At the r²SCAN+rVV10 level, the (110) facet of cuprous azide [I4_1/amd, no. 141] (terminated by N over CuN, from the bulk band edges) shows an electron affinity of 3.6 eV.

According to r²SCAN, the (010) facet of Pd3B [Pnma, no. 62] (terminated by Pd over PdB) has a tensile surface stress averaged over directions of 1.9 N/m.

According to r²SCAN, the (101) facet of SrMnCuGe2 [I-4m2, no. 119] (terminated by Mn over Ge) has a work function of 4.1 eV.

According to r²SCAN+rVV10 with HSE06 band edges, Mo replacing In in zinc-blende indium(III) phosphide (at the allowed chemical potentials that minimize its formation energy) has a formation energy with Fermi level in mid gap of 2.49 eV.

At the r²SCAN with HSE06 band edges level, Zr replacing La in strontium lanthanum gallate [I4mm, no. 107] (remark: further charges may be stable) shows a transition level above valence band (+1/0) of 4.23 eV and a transition level below conduction band (+1/0) of 0.56 eV.

At the r²SCAN level, the (112) facet of tetragonal diplatinum silicide (terminated by Pt2Si over Pt2Si) shows a tensile surface stress averaged over directions of 1.2 N/m.

According to r²SCAN, the (101) facet of Sr4AlTaO8 [Cmmm, no. 65] (terminated by Sr4AlTaO8 over Sr4AlTaO8, from the bulk band edges) has an ionization potential of 4.5 eV.

At the r²SCAN+rVV10 level, TiNbSe4 [P2/m, no. 10] shows an exfoliation energy of 23.3 meV/Å², an exfoliation energy of 83 meV/atom, a layer states at Fermi level of 0.41 per eV per atom, a layer work function of 5.21 eV and a layer thickness between outermost nuclei of 3.21 Å.

According to r²SCAN+rVV10, Sr2RhSi [R3m, no. 160] has a layer thickness between outermost nuclei of 3.98 Å, a layer strain when freed of 2.1 %, a layer spacing in the crystal of 8.31 Å and a shortest contact between layers of 4.69 Å.

According to r²SCAN with HSE06 band edges, an O-site vacancy in cubic hafnium vanadate [Pa-3, no. 205] (24d site (0.06, 0.7, 0.41), growth conditions most favorable to the defect) (remark: further charges may be stable) has a formation energy with Fermi level in mid gap of 0.18 eV.

At the r²SCAN+U level, the (001) facet of double perovskite NiMnSc2O6 (terminated by half a plane of Sc2O2 over O, from the bulk band edges) shows an ionization potential of 5.0 eV.

At the r²SCAN+U level, the (010) surface of SrCoGe2O6 [C2/c] (ending in 2 O over Sr) shows a calculated gap at face of 2.77 eV.

According to r²SCAN, the (110) facet of Ho2Cu2In [P4/mbm, no. 127] (terminated by half a plane of Ho over 2 In) has a work function of 3.9 eV.

According to r²SCAN+rVV10, ScInSe2 [R3m, no. 160] has a calculated least direct gap of 1.15 eV.

At the HSE level, a defect pair of a C-site vacancy and a Si-site vacancy in 3C-carborundum (remark: v_Si(+1) can rearrange into a lower defect; v_Si can rearrange into a lower defect) shows a binding energy (positive if they attract) (Fermi level at the valence band's top) of 1.78 eV.

At the r²SCAN+rVV10 level, a randomly mixed alloy of Bi2Te1.867Se1.133 [R-3m, no. 166] shows a volume of 33 Å³ per atom.